Computed values

Formula & Space group & Method & Remark & Energy of mixing from Au2CdSiS3Te and Au2CdSiSe3Te in the Cm structure [meV/atom] \\
\hline
Au$_{2}$CdSiSeS$_{2}$Te & #8 & TPSS & doubtful: it includes the strain energy of another functional's geometry & 0.759 \\